With r2SCAN+rVV10, we obtain for the Cu_2 cluster on fluorinated α-Al2O3(0001) (15.3 bridging F/nm²) (lowest flat-lying form) a shortest Cu-Cu distance in the cluster of 2.18 Å, a minimum distance to surface F atoms of 3.08 Å, a Bader net charge on the supported cluster (positive = electron-deficient) of 0.06 e, a m_s of the cluster (Hirshfeld, net) of 0.0 μB and an adhesion energy of the cluster to the support, without cluster relaxation energy (positive = attractive) of 0.23 eV.
With r2SCAN+rVV10, we obtain for Cu 6-atom cluster on α-cristobalite SiO2(101) with 4.9 F per square nanometre (lowest heaped or upright form) a shortest Cu-Cu distance in the cluster of 2.26 Å, a minimum distance to surface O atoms of 2.08 Å, a Bader net charge on the supported cluster (positive = electron-deficient) of 0.13 e, a m_s of the cluster (Hirshfeld, net) of 0.0 μB and an adhesion energy of the cluster to the support, without cluster relaxation energy (positive = attractive) of 0.92 eV.